compound  system  theory  remark  mean strain-clamped static permittivity, electronic plus ionic  ε_⊥ (static, normal to the film plane, fixed strain)  ε_11^S (static, a = long axis)  ε_b at fixed strain (static)  static dielectric constant along the polar c axis at fixed strain
polar orthorhombic ZrO₂ (space group 29) with cation-site Sc at 12.5% and compensating O vacancies on 3.12% of the O sublattice  (001) film at -2% biaxial strain, one quasi-random Zr28Sc4O62 cell  DFT (r2SCAN)  not checked against measurements; the polar phase is strongly distorted; linear only in small fields  31.9  47.9  21.6  26.3  47.9